Simulation summary

Formula & Space group & Case & Theory & Remark & Result \\
\hline
aqueous-phase reaction GeCl(OH)$_3$ + H$_2$O → GeCl(OH)$_4$⁻ + H⁺ & - & - & PBE0-D3(BJ)/SMD//B3LYP-D4 with no outer waters and a literature proton hydration energy & the same calculation in ωB97M-V/SMD missed its lab check; the method's mean absolute error on like measurements is 4.1 log units & acid ionization constant (pK_a) at 25 °C 6.0 \\
aqueous Si-O scission with OH⁻ as the etching species (Si(OSiH$_3$)$_2$(OCH$_3$)-OSiH$_3$ cluster for SiO$_2$) & - & 3 added explicit waters, c(etchant) = 1 mol/L, along the associative path & r2SCAN-D4/SMD//B3LYP-D4 & this method missed its lab check; the change with temperature is unreliable & per-bond log10 TST rate (rate in s⁻¹) for 1 M etchant at T = 80 °C 3.6 \\
a-HfO$_2$ slab with 6.7 surface OH per nm² & - & reaction [C5H7O2]* + Hf(NMe2)4 → NMe2* + [C5H7O2]Hf(NMe2)3* (Hf(NMe2)4 = tetrakis(dimethylamido)hafnium) at a full inhibitor layer of acetylacetone (enol) (bound by Hacac + OH* → C5H7O2* + H2O; 3.3 per nm²), less one molecule per cell,, in-plane cell area 1.19 nm² & r2SCAN+rVV10 & not checked against measurements; from a constrained structure, not a true saddle; one patch of a glass that a learned potential made; the constraint may raise the top & transition-state energy relative to the separated reactants 1.09 eV; activation energy E$_a$ referenced to the adsorbed state 1.85 eV \\
the gas-phase reaction ScCp2(NEtMe) → ScCp2 + NEtMe & - & - & r2SCAN-D4//PBE0-D3(BJ) & not checked against measurements & bond dissociation enthalpy at 298 K 295.9 kJ mol⁻¹ \\
amorphous Si$_3$N$_4$ with surface densities of 4.3 NH$_2$ and 4.3 NH per nm² & - & inhibitor layer of benzaldehyde (bound by benzaldehyde + H* → C7H7O*), in-plane cell area 1.16 nm² & r2SCAN+rVV10 & this method missed its lab check on layers' densities and losses; one patch of a glass that a learned potential made; the slab has a lower form; this layer may not form & saturation packing density, limited by available sites or by a loss of over 0.5 eV in energy gain relative to the first molecule 4.3 molecules per nm² \\
corundum-type Ga$_2$O$_3$ & - & molybdenum at an interstitial site & r2SCAN with HSE06 band edges & a lower state may be missing; less sure for a partly filled d or f shell; an unsure finite-size correction; the host's gap may be too narrow; the guest may have taken a host atom's site & (3+/2+) level relative to the valence band maximum 3.47 eV; (3+/2+) level's depth below the conduction band minimum 1.17 eV \\
MoO$_2$Cl$_2$/MoSi$_2$(110) (tetragonal phase, Mo/Si-terminated) & - & - & RPBE//rev-vdW-DF2 & the same calculation in rev-vdW-DF2 missed its lab check on binding energies & harmonic ΔG$_{ads}$ at 200 °C, 10 Pa -0.47 eV; harmonic ΔG$_{ads}$ at 300 °C, 10 Pa -0.17 eV; harmonic ΔG$_{ads}$ at 400 °C, 10 Pa 0.12 eV \\
hydrogen adatom on hydrogen-precovered rhodium (211) (15.0 × 10¹⁴ preadsorbed atoms/cm²) & - & slab cell with a surface area of 1.07 nm² & RPBE//rev-vdW-DF2 & the same calculation in rev-vdW-DF2 missed its lab check on clean surfaces & formation energy E$_f$ with respect to gaseous H$_2$ -0.19 eV; change in E$_{ads}$ with respect to the pristine surface (positive = less strongly bound) 0.24 eV \\
oxygen-vacancy–nitrogen complex near the amorphous SiO$_2$/amorphous InGaZnO$_4$ interface (model no. 2) & - & 0.5 Å deep in a-InGaZnO$_4$, measured from interface 2 & r2SCAN meta-GGA & one site in one model; the defect moves or rebonds away from this site; a lower structure may be missing; not checked against measurements & passivation reaction energy referenced to N$_2$ molecules, with the Fermi level at mid-gap of amorphous InGaZnO$_4$ (negative = exothermic) 2.74 eV; passivation reaction energy at the midgap Fermi level of amorphous InGaZnO$_4$, NH$_3$ consumed and 3/2 H$_2$ formed (negative if exothermic) 3.73 eV \\
interstitial H in amorphous In-Ga-Zn oxide (In:Ga:Zn = 3:1:2) & - & charge -1, as a hydroxyl whose O is bonded to Ga at 1.94 Å, Zn at 2.25 Å, In at 2.27 Å, with the next O 2.76 Å from H & r2SCAN meta-GGA & a learned potential made the glass; this method's wavenumbers just missed their lab check & harmonic O–H stretch wavenumber 3625 cm-1; O-H bond length 0.974 angstrom; Bader charge of the hydrogen atom 0.60 e \\
a-SiO$_2$ slab with 4.1 surface OH per nm² & - & inhibitor layer of pyrrole (bound by pyrrole + OH* → C4H4N* + H2O), in-plane cell area 1.45 nm² & ωB97M-V//r2SCAN+rVV10 & r2SCAN+rVV10 missed its lab check on layers' densities and losses; one patch of a glass that a learned potential made; the full layer is unfavourable at 200 °C and 100 Pa; the slab has a lower form; this layer may not form & reaction energy per additional molecule on increasing the coverage from 2.1 to 2.8 nm⁻² 0.68 eV; reaction energy per additional molecule on increasing the coverage from 2.8 to 3.4 nm⁻² 1.08 eV \\
reaction Ni(iPr-amd)2* → Ni(iPr-amd)* + iPr-amd* on Al/Ni-terminated NiAl(110) precovered with 0.6 iPr-amd per nm² & - & 1.64 nm² cell, iPr-amd: N,N'-diisopropylacetamidinate & RPBE//rev-vdW-DF2 & the barrier may be far too high, as the top wasn't joined to the reactant; any barrier to entering the layer is left out; no saddle, as the path falls straight to the products & apparent barrier along the proposed path, referenced to the gas-phase reactant 3.09 eV \\
the reaction Mo(N(CH3)2)2(NH2)* → Mo(N(CH3)2)2* + NH2* on Mo/N-terminated β-Mo2N(001) & - & - & RPBE//rev-vdW-DF2 & this method puts whole depositions too far uphill & ΔE$_{rxn}$ (species adsorbed separately) 0.28 eV \\
gaseous [HfPh4]2 & - & - & PBE0-D3(BJ) & - & smallest Hf-C interatomic distance, central atom to ligand 2.212 angstrom; longest Hf–C coordination distance at the Hf center 2.498 angstrom; q(Hf) of the central atom, IAO 1.34 e; Bader charge of the central Hf atom 2.31 e; d(M···M), M = central atom 3.339 angstrom \\
low-density non-crystalline InGaZnO$_4$ (mass density 5.24 g/cm³) & - & O atom (bonded to 2 In, 1 Ga and 1 Zn; to 2 In and 1 Zn without the defect; 3.58 Å from the defect) at interstitial H (charge +1; as a hydroxyl; nearest metals Zn at 2.4 Å, Zn at 2.4 Å, In at 2.7 Å, In at 2.7 Å and In at 2.7 Å) & HSE06 on r2SCAN geometries & such values missed their lab check; a learned potential made the glass; the sign means little, as η is near 1 & C_Q(¹⁷O) -2.98 MHz \\
HfZrO4 & Pc & vacancy of O, polar orthorhombic phase, Hf and Zr in alternate (001) planes, charge -1, spin 1/2, on the O site with 2 Hf and 2 Zr at a mean 2.19 Å, about C1 symmetry, nucleus: Hf with 6 O at 2.04 to 2.23 Å, 3.39 Å from the atom with the most spin & PBEsol on HSE06 geometries & - & atomic spin population (Voronoi partitioning) 0.085 electrons \\
α-Al$_2$O$_3$ & R$\bar{3}$c, No. 167 & indium hopping between interstitial positions, path: the lowest for long-range travel along one line, charge +1 & r2SCAN meta-GGA & not checked against measurements & diffusion barrier 1.58 eV \\
rutile TiO$_2$ with 2 Al_Ti and 1 V_O per 8-f.u. cell & - & min-energy config. found, (110) film, 50% of full strain to RuO$_2$ lattice, SG Cm, ideal rutile axes, a ≤ b & r2SCAN+rVV10 & not checked against measurements; undoped rutile TiO2 comes out much too soft; includes local shifts around the defects & mean polar displacement Δ_Ti along a 0.037 angstrom; mean polar off-centring of titanium along the b axis 0.037 angstrom; mean Ti polar displacement along the c axis 0.063 angstrom; polarization P from ionic displacements and formal charges 13.7 μC/cm2 \\
free pair of neutral hydrogen and aluminum atoms & - & best candidate found for the electronic ground state & scalar-relativistic r2SCAN & - & HOMO level at 0.25 Å separation -4.61 eV; HOMO level at 0.3 Å separation -4.60 eV; HOMO level at 0.35 Å separation -4.56 eV; HOMO level at 0.4 Å separation -4.49 eV; HOMO level at 0.45 Å separation -4.38 eV; HOMO level at 0.5 Å separation -4.25 eV \\
an O vacancy near the interface of amorphous Al2O3 on amorphous InGa3Zn2O8 & - & 5.2 Å into the amorphous Al2O3 from interface 1, at a site bonded to 4 Al, Fermi level at the VBM of amorphous InGa3Zn2O8, against O2 molecules & HISS & one site in one model; not checked against measurements & formation energy for a defect charge of +1 2.60 eV; formation energy for a defect charge of 0 6.94 eV \\
vacancy-compensated Mn-doped Hf$_{0.5}$Zr$_{0.5}$O$_2$ (monoclinic, P21/c) with 3.12% Mn on cation sites and 1.56% vacancies on O sites & - & fully relaxed, single Zr$_{16}$Hf$_{15}$MnO$_{63}$ SQS & DFT-LDA & not checked against measurements & energy referenced to the polar Pca21 structure -41.6 meV per formula unit \\
single Ir atom on freestanding monolayer 1H-MoTe$_2$ with a V_Mo defect & - & adsorption minimum, periodically repeated 62-atom sheet & r2SCAN+rVV10 & - & HOMO energy relative to the vacuum level on the atom's side -4.74 eV; LUMO energy relative to the vacuum level on the atom's side -4.35 eV \\
gaseous InMe3(NMe3) & - & name: trimethyl(trimethylamine)indium & ωB97X-D3(BJ) & - & centre-to-ligand In–C distance 2.170 angstrom; distance between the indium and nitrogen atoms 2.386 angstrom; θ_C-In-C 118 °; bond angle ∠(C–In–N) 98 ° \\
O$_2$ on the (111) surface of iridium precovered with 2.9 CH$_2$CHCH$_2$ species per nm² & - & slab cell with a surface area of 1.03 nm² & rev-vdW-DF2 & - & shortest interfacial O–Ir bond, adsorbate O to surface Ir 1.98 angstrom; intra-adsorbate O–O bond length 1.44 angstrom \\
the reaction SiCl3CH2CHCH2* → CH2CHCH2* + SiCl3* on Co/Si-terminated CoSi2(110) & - & - & RPBE//rev-vdW-DF2 & not checked against measurements & ΔE$_{rxn}$ (species adsorbed separately) -0.23 eV \\
single W adatom on the Cu(100) surface alloy with 25 at.% Al in the outermost layer & - & - & r2SCAN+rVV10 & not checked against measurements; the adatom is metastable, as it's lower once it enters or rearranges the surface; functionals disagree on its spin; the added element's arrangement is assumed & E$_d$ (hopping, easiest direction) 0.735 eV \\
interstitial fluorine in amorphous indium gallium zinc oxide (In:Ga:Zn = 5:1:3) & - & site of a threefold-coordinated fluoride anion at charge -1, F bound to In at 2.23 and 2.23 Å and Zn at 2.38 Å, E$_F$ at the bottom of the conduction band, ½F$_2$ reference & HSE06 hybrid DFT & a learned potential made the glass; not checked against measurements; one site in one model & energy of formation for charge state -1 -2.74 eV \\
bare Mo(110) versus methylated amorphous SiO2 (a model of SiOCH), with 2.8 Si-CH3 and 1.4 OH per nm² & - & initial uptake of tricarbonyl(trimethylenemethane)ruthenium after the inhibitor bis(dimethylamino)dimethylsilane (100 Pa; a layer with a one-molecule gap in each cell wherever it stays, which leaves SiOCH with none), precursor at 10 Pa & transition-state theory on rev-vdW-DF2//r2SCAN+rVV10 (no better than guessing on published processes) & this method missed its lab check on sticking probabilities; first steps on ideal surfaces, not a film's selectivity; one patch of a glass that a learned potential made; the slab may have a lower form; this approach missed its lab check on selectivity; uptake on Mo(110) may be too high; uptake on SiOCH may be too low & log10[uptake rate on Mo(110) / uptake rate on SiOCH] at 150 °C 11.3 \\
the aqueous cleavage of the Ga-N bond of Ga(OH)2(H2O)-NHGa(OH)2(H2O) (a cluster model of GaN) by HF2⁻ & - & 3 further explicit waters, etchant at 1 mol/L, a path on which the metal first binds the new group & ωB97M-V/C-PCM//B3LYP-D4 & this method missed its lab check; the change with temperature is unreliable; the metal has fewer neighbors than in many solids, so may react far more easily than its film; the metal may hold too few waters; ωB97M-V's barriers on metals are below measured ones; forms with a further bridge, which can be much lower, were left out & per-bond log10 TST rate (rate in s⁻¹) for 1 M etchant at T = 80 °C 4.2 \\
clean ruthenium (0001) surface & - & MoO2Cl2 adsorbed on a full inhibitor layer of ethanol (bound by EtOH → C2H5O* + ½ H2; 5.7 per nm²), in-plane cell area 1.57 nm² & transition-state theory on optB88-vdW//r2SCAN+rVV10 & not checked against measurements; the adsorbed precursor is ionized, so this holds only at about one per cell; with estimated vibrations & Arrhenius desorption activation energy of the intact molecule at 400 °C 0.66 eV; decadic logarithm of the molecular desorption rate constant in s⁻¹ at 250 °C 10.0; decadic logarithm of the molecular desorption rate constant in s⁻¹ at 400 °C 11.5; decadic logarithm of the molecular desorption rate constant in s⁻¹ at 550 °C 12.3 \\
amorphous In-Zn-O with In:Zn = 1:5 & - & metal with the most spin at an O vacancy (charge +1) & LAK on r2SCAN geometries & not checked against measurements; a learned potential made the glass; the isotropic part lacks core polarization; such forms are almost never the stable ones; most sites may ionize in a larger cell & isotropic ¹¹⁵In hyperfine coupling (mean over 5 sites where that is In) 2230 MHz; isotropic hyperfine coupling constant (hfcc) of indium-115, minimum for the 5 sites in which that atom is indium 975 MHz; isotropic part of the ¹¹⁵In hyperfine tensor (highest across 5 sites where the atom concerned is In) 4050 MHz; scatter (1σ) of the isotropic ¹¹⁵In hyperfine coupling (over 5 sites where that is In) 1129 MHz; isotropic ⁶⁷Zn hyperfine coupling (mean over 6 sites where that is Zn) 206 MHz; isotropic ⁶⁷Zn hyperfine coupling (lowest of 6 sites where that is Zn) 110 MHz \\
gas-phase dissociation ZrPhCl3 → ZrCl3 + Ph & - & - & B2GP-PLYP-D3(BJ)//ωB97X-D3(BJ) & not checked against measurements & bond strength (BDE, 0 K) 3.60 eV \\